Calculations on Ba₄Cu₂O₉Sm₂ (#118) with r²SCAN yield an electron mass parallel to the c-axis of 1.1 mₑ.
Calculations on B₂BaO₆Te (#148) with r²SCAN yield an electron effective mass in the ab plane of 0.63 mₑ and an electron mass parallel to the c-axis of 1.4 mₑ.
With r2SCAN+rVV10, we obtain for Cs₄H₆Zn (#8) an electron effective mass along [010] of 1.2 mₑ, an electron mass 19° off the ab-plane normal of 1.2 mₑ and an electron effective mass along a direction 19° from [100] of 1.4 mₑ.
With r²SCAN, we obtain for K2NpF6 (Immm) a me*[100] of 24 mₑ.
Calculations on Na₅CmO₄ (#71) with r²SCAN yield an electron mass parallel to the c-axis of 0.36 mₑ, a me*[100] of 0.40 mₑ and an electron effective mass along [010] of 0.42 mₑ.
With r²SCAN, we obtain for CdZnO2 (I-42d) an electron effective mass in the ab plane of 0.11 mₑ and an electron mass parallel to the c-axis of 0.10 mₑ.
With r2SCAN+rVV10, we obtain for C₉H₁₈ClNO₂ (#4) an electron effective mass along [010] of 6.2 mₑ and an electron effective mass at 2° from the c axis of 22 mₑ.
Calculations on F₅TlZn₂ (#63) with r²SCAN yield an electron effective mass along [010] of 0.79 mₑ, an electron mass parallel to the c-axis of 0.82 mₑ and a me*[100] of 0.85 mₑ.
Calculations on CsCmMo₂O₈ (#49) with r²SCAN yield a me*[100] of 2.2 mₑ, an electron mass parallel to the c-axis of 2.8 mₑ and an electron effective mass along [010] of 43 mₑ.
With r²SCAN, we obtain for FNbO₃Zn (#12) an electron effective mass along [010] of 1.2 mₑ, an electron effective mass at 4° from the c axis of 9.2 mₑ and an effective mass of electrons at an angle of 4° to the normal of the (100) plane of 14 mₑ.
With r²SCAN, we obtain for Li₆O₆Se (#148) an electron effective mass in the ab plane of 0.81 mₑ and an electron mass parallel to the c-axis of 0.55 mₑ.
Calculations on AuCs₂H₅ (#107) with r²SCAN yield an electron effective mass in the ab plane of 0.65 mₑ and an electron mass parallel to the c-axis of 2.5 mₑ.
Calculations on AlCsHg₂Se₄ (#23) with r2SCAN+rVV10 yield a me*[100] of 0.19 mₑ, an electron effective mass along [010] of 0.30 mₑ and an electron mass parallel to the c-axis of 0.42 mₑ.
With r2SCAN+rVV10, we obtain for C8H6CdClN3O3S (P21) an electron effective mass along [010] of 8.6 mₑ and an effective mass of electrons at an angle of 12° to the normal of the (100) plane of 30 mₑ.
With r2SCAN+rVV10, we obtain for C₁₄H₁₄N₄O₆ (#2) an electron effective mass along a direction 20° from [11̄0] of 2.6 mₑ and an electron effective mass along a direction 18° from [110] of 3.9 mₑ.
Calculations on O₁₂RuTl₂W₃ (#12) with r²SCAN yield a me*[100] of 1.2 mₑ, an electron effective mass along [010] of 4.3 mₑ and an electron effective mass perpendicular to the ab plane of 5.0 mₑ.
Calculations on AuO₂Rh (#194) with r²SCAN yield an electron effective mass in the ab plane of 0.62 mₑ and an electron mass parallel to the c-axis of 0.48 mₑ.
Calculations on C₄H₄IN₃ (#64) with r2SCAN+rVV10 yield an electron effective mass along [010] of 1.8 mₑ, a me*[100] of 2.5 mₑ and an electron mass parallel to the c-axis of 7.4 mₑ.
With r²SCAN, we obtain for montebrasite (AlHLiO₅P) an electron effective mass along a direction 19° from [110] of 0.50 mₑ, an electron effective mass along a direction 26° from [11̄1̄] of 0.52 mₑ and an electron effective mass along a direction 17° from [101] of 0.55 mₑ.
Calculations on CuO₂Pt (#53) with r²SCAN yield an electron effective mass along [010] of 1.1 mₑ, a me*[100] of 1.5 mₑ and an electron mass parallel to the c-axis of 2.2 mₑ.
With r²SCAN, we obtain for Ge₂K₂O₆Th (#12) an electron mass 5° off the ab-plane normal of 3.5 mₑ and an electron effective mass perpendicular to that direction of 0.97 mₑ.
With r2SCAN+rVV10, we obtain for InSe₂Y (#166) an electron effective mass in the ab plane of 0.50 mₑ and an electron mass parallel to the c-axis of 6.4 mₑ.
With r²SCAN, we obtain for ordered Mg₀.₅Hg₀.₅S (#160) an electron effective mass in the ab plane of 0.14 mₑ and an electron mass parallel to the c-axis of 0.20 mₑ.
Calculations on Ca₂CuNSe (#123) with r²SCAN yield an electron effective mass in the ab plane of 0.82 mₑ and an electron mass parallel to the c-axis of 0.21 mₑ.